TaW [C2/m], (100) surface, 16.0 Å film | r²SCAN | work function: 4.03 eV
SrPbCl4, (11-20) film, about 8 Å thick ({110} on the underlying cubic axes) | PBE0@PBE | ionization energy: 7.65 eV
orthorhombic Sc2AlAs3 [Immm], (001) slab, 5.7 Å thick | PBEsol | density of electronic states g(E) within roughly 0.2 eV on either side of the Fermi level: 0.540 states/eV per atom
rhombohedral ordered Ge0.25Si0.75 [R3m], substitutional As on the Ge site, +4.5% biaxial strain in the (0001) plane (cubic {111}), 6.25% As substitution | PBE | lattice constant a: 4.096 Å | unit cell dimension c: 18.82 Å | average of the 4 shortest interatomic distances from the doping site: 2.512 Å | relative change in volume per atom: -0.362 %
InGaS2 [R3m] | PBE+D3(BJ) | formation energy: -0.64 eV/atom
hexagonal PdBi [P6_3/mmc], substitutional Cd on the Bi site, sublattice concentration 1/16 | PBE | density of electronic states g(E) within roughly 0.4 eV on either side of the Fermi level: 0.503 states/eV per atom
GaF3 [R-3c], Hg substituting for Ga, 1 in 8 | PBE | net magnetic moment of the simulation cell (spin only): 1 Bohr magnetons | highest spin magnetic moment among all atomic sites: 0.279 Bohr magnetons
tetragonal YScN2 [P4/mmm], neutral N self-interstitial, 32-site supercell, all Δμ = 0 relative to the elemental phases | PET-OMat-S (machine-learned potential) | formation enthalpy: 1.78 eV